Computed values

zirconium palladium indium phosphide Zr2Pd2InP (I-42d), +2.25% biaxial strain in the (100) plane, other dimensions held / HSE06 / theoretical smallest direct gap: 0.631 eV / median energy of the optical transitions: 2.686 eV
Ti4TaAl5 intermetallic (P4/mmm) / MACE-MPA-0 (machine-learned potential) / shear modulus (Hill average): 70.25 GPa / Young's modulus (Hill average): 179.8 GPa / elastic constant C11: 251.8 GPa / elastic constant C12: 56.37 GPa / elastic constant C13: 106.2 GPa / elastic constant C33: 184.8 GPa
RhPt3 (Pm-3m) / vdW-DF-cx / volume: 14.8 Å³/atom
RbBrF (I4/mmm), on the lattice of RbClF / r2SCAN / theoretical smallest direct gap: 3.000 eV
Pb2Si5C5Sn2 (R3m), on the lattice of Ge2Si5C5Sn2 / r2SCAN / density of states within about 0.4 eV of the Fermi level: 0.219 states/eV per atom
C5H4F2OS2 (C2/c), +1% biaxial strain in the (100) plane / HSE06+D3 / volume: 13.4 Å³/atom
Na2Bi2O2SSe (Cmm2), P4mm order / SevenNet-0 (machine-learned potential) / volume: 19.6 Å³/atom
B2 MgY / r2SCAN / elastic constant C44: 44.83 GPa / Poisson's ratio (Hill average): 0.247 / longitudinal speed of sound in a polycrystal: 4.841 km/s / transverse speed of sound in a polycrystal: 2.807 km/s / elastic Debye temperature: 306.3 K [expt.: C44 = 39 GPa]